DFT (r2SCAN) gives Zr4BN3 (Cmmm, No. 65) a shear modulus of 163 GPa and a Young's modulus of 397 GPa.
r2SCAN+U predicts that Sr16Ni15FeO48 (Cm, No. 8) has a shear modulus of 50 GPa and a Young's modulus of 129 GPa.
DFT (r2SCAN) gives antiperovskite Co3ZnN a mean atomic volume of 10 Å3/atom.
r2SCAN+U gives La2FeO5 (Pnma, No. 62) a mean atomic volume of 15 Å3/atom.
DFT (r2SCAN) predicts that a (011)-oriented Sm2Ir2Cd surface (Immm, No. 71) has a workfunction of 3.7 eV.
DFT (r2SCAN) gives CdSnSbAs (Cc, No. 9) a shear modulus of 23 GPa and a Young's modulus of 59 GPa.
DD-RSH-CAM with spin-orbit coupling gives Mg2CdTe3 (Cc, No. 9) a calculated energy by which the lowest direct gap exceeds the band gap with the DD-RSH-CAM functional of 0.00 eV.
r2SCAN+rVV10 gives Sb2AsSe2 (C2/m, No. 12) a shear modulus of 19 GPa and a Young's modulus of 49 GPa.